DFT results

crystal & system & functional & remark & reactive adsorption energy from the gas (negative if exothermic) [eV] \\
\hline
SiH3(NMe2) adsorbed on bare monoclinic HfO2(001) & coverage 0.95 per nm², reacted: split into SiC2H8N (on Hf and O) and H (on Hf), 1 Si-H bond opened & r2SCAN+rVV10 & not checked against measurements; the surface is metastable, as it has a lower form; other products may be lower & -3.00 \\